Crystal	Space group	System	Functional	Remark	Result	experiment
HoSe	I4/mmm	+2% uniaxial strain along [100]	r²SCAN	-	density of states within about 0.4 eV of the Fermi level 0.932 states/eV per atom; largest spin moment on one atom 3.428 μB; energy relative to the unstrained cell -59.40 meV/atom; uniaxial stress, positive in tension 1.007 GPa	-
BaPbMnO4	I4mm, no. 107	-	ωB97X	-	calculated band gap 5.5 eV	-
CrAuPd6	P4/mmm, no. 123	-	optB88-vdW	not the ground state	magnetic moment 0.3 μB/atom	-
CoNiAs	P4/nmm	-	GGA-PBEsol	-	lowest optical phonon at the zone centre (negative if imaginary) 84.89 cm⁻¹	-
AgAuCdO2	C2/c, no. 15	-	SevenNet-0 (machine-learned potential)	-	formation energy -0.4 eV/atom	-
ZnO	P6_3mc, no. 186	-	GW (G0W0 from PBE)	-	calculated smallest direct gap 1.829 eV	ZnO (wurtzite, P63mc): band gap 3.4 eV (300 K)
Al2SnS4	Cmcm, no. 63	-	GGA-PBEsol	-	formation energy -0.9 eV/atom	-
Nb3TaCo4	P4/mmm	-	GGA-PBEsol	-	volume 14 Å³/atom	-
SnPtS4	P3m1	-	GW (G0W0 from PBEsol)	-	calculated band gap 1.2 eV	-
K2LiRhF6	Fm-3m, no. 225	-	HSE	-	density 3.798 g/cm³; mean distance to the nearest neighbour 2.163 Å; lattice constant a 8.084 Å; mean distance from the K site to its 12 nearest neighbours 2.858 Å	-
CaSn2Te3	Immm, no. 71	-	GGA-PBEsol	doubtful	hole mass (harmonic mean over directions) 0.094 m_e	-
RhPtCuAl3	Pmm2, no. 25	on the lattice of NiPtCuAl3	LAK	-	calculated band gap 0.0 eV	-
Ag2SnSTe2	P3m1, no. 156	-	LDA (VWN)	-	density of states within about 0.2 eV of the Fermi level 0.626 states/eV per atom	-
Fe2Co2Si	R-3m, no. 166	-	DFT-LDA	-	density of states within about 0.2 eV of the Fermi level 0.750 states/eV per atom; spin polarisation near the Fermi level -25.30 %; shear modulus (Hill average) 110.6 GPa; Young's modulus (Hill average) 288.8 GPa; elastic constant C11 453.6 GPa; elastic constant C12 181.6 GPa	-
CsBaP	F-43m, no. 216	-	DFT-LDA	-	formation energy -0.6 eV/atom	-
Ca3HfTiO7	I4mm, no. 107	-	GGA-PBEsol	-	volume 13 Å³/atom	-